Computed values

I substituting for one Si atom at a depth of 0.6 Å in Co/Si-terminated CoSi(100), I relaxes off the site | rev-vdW-DF2 | z(I) − z(top atoms of clean surface) 1.47 Å | off-centre displacement of the iodine atom 2.18 Å | distance from the iodine atom to its nearest cobalt neighbor 2.59 Å | distance from the iodine atom to its nearest silicon neighbor 2.87 Å | Bader charge on I -0.24 e | maximum host-atom displacement 0.12 Å
the aqueous cleavage of the Mo-O bond of MoO2(OH)-OMoO2OH (a cluster model of MoO3) by F⁻, 3 further explicit waters, etchant at 1 mol/L, a path on which the metal first binds the new group | ωB97M-V/C-PCM//B3LYP-D4 (remark: this method missed its lab check; includes the metal's uptake of water; the metal may hold too few waters; forms with a further bridge, which can be much lower, were left out) | Gibbs free energy of association of the separated reactants into the reactant complex at 25 °C -47.0 kJ/mol | activation free energy ΔG‡ from the isolated reactants to TS1 at 25 °C (H transfer with formation of the Mo-F bond) -29.8 kJ/mol | Gibbs free energy of the intermediate (bond intact, new non-water ligand on the metal) relative to the separated reactants at 25 °C -60.3 kJ/mol | ΔG(separated reactants → product complex) at 25 °C -33.5 kJ/mol
Cu substituting for Ru at the Σ5 (310)[001] symmetric tilt grain boundary in RuAl with the CsCl structure, substituting on the most compressed Ru site, one solute atom per 0.84 nm² | r²SCAN (remark: not checked against measurements) | E_seg relative to a substitutional site in bulk RuAl (negative if bound) 0.63 eV
GaN (P63mc) with Cd on 2.08% of the Ga sites (9.2×10²⁰ cm⁻³), periodic array of neutral dopants, at the undoped r2SCAN lattice, no spin-orbit coupling | LAK on r2SCAN geometries (remark: the same calculation in HSE06 missed its lab check) | rigid-band optical effective mass of the undoped host along the c axis at the same hole density 1.50 m_e | optical mass m*_opt normal to c (undoped host, rigid bands, same hole concentration) 1.46 m_e
Cl_Si defect 2.1 Å beneath the Sc-terminated (010) surface of ScSi, axes c < a < b | r2SCAN+rVV10 on rescaled rev-vdW-DF2 geometries (remark: the same calculation in rev-vdW-DF2 missed its lab check on pure metals; run without spin, though it may be magnetic) | formation energy of substitutional Cl on the Si site relative to HCl(g) − 1/2 H2(g) and Si(s) 0.67 eV
cubic tungsten (Im-3m), unsupported nanowire of diameter 0.47 nm with its axis along [111], made, 3 atoms per repeat | RPBE on rescaled r2SCAN geometries (remark: not checked against measurements) | E − E_bulk per atom at 0 K 2.806 eV per atom | excess energy normalized by the nominal surface area at 0 K 3.26 J m-2
wurtzite-type GaN with calcium substituted on 8.33% and titanium on 8.33% of the cation sites, stress-free, one quasi-random Ga40Ca4Ti4N48 cell | r2SCAN+rVV10 | mean Born effective charge of N, ⊥ c -2.72 e | average Born effective charge of N, ∥ c -2.88 e
cubic diamond (carbon), Cd(C) defect, in its lowest form at each charge | HSE | Fermi level above E_V at which the stable charge state changes between 0 and -1, for a hydrostatic volume change of -1.5% 2.565 eV | Fermi level above E_V at which the stable charge state changes between 0 and -1, for a hydrostatic volume change of +1.5% 2.527 eV | charge transition level ε(0/-1) relative to the VBM at -2% biaxial strain in the (001) plane, most favorable defect orientation 2.542 eV | charge transition level ε(0/-1) relative to the VBM at +2% biaxial strain in the (001) plane, most favorable defect orientation 2.199 eV | Fermi level above E_V at which the stable charge state changes between 0 and -1, for the lowest-energy defect orientation at -1% strain under uniaxial stress along [110] 2.475 eV
4H-silicon carbide, Si(C)-V(C) associate, 4H polytype, charge +2, C1 symmetry, atom: the defect's Si, with 4 Si as neighbours | r²SCAN | Einstein wavenumber ν̃_E in the stiffest direction with the remaining atoms held fixed 522 cm^-1 | ν̃_E (intermediate-stiffness axis, all other atoms fixed) 500 cm^-1 | single-atom vibrational frequency in the softest direction with all other atoms frozen 464 cm^-1
gas-phase reaction B(SiMe3)3 → B(SiMe3)2 + SiMe3 | r2SCAN-D4//PBE0-D3(BJ) (remark: not checked against measurements) | ΔH_diss(298 K) of the bond 321.6 kJ/mol
sublimation Ga3(NMe2)3H6(s) → Ga3(NMe2)3H6(g), molecular crystal, space group P21/c, 4 formula units per primitive cell | rev-vdW-DF2 (remark: this method missed its lab check on differences between like compounds) | ΔZPVE (solid → vapor) -1.0 kJ/mol
gas-phase dissociative electron attachment e⁻ + BBr3(NCMe) → BBr2(NCMe) + Br⁻, NCMe: acetonitrile | PBE0-D3(BJ)//ωB97X-D3(BJ) (remark: not checked against measurements) | thermodynamic energy threshold E_thr at 0 K -0.46 eV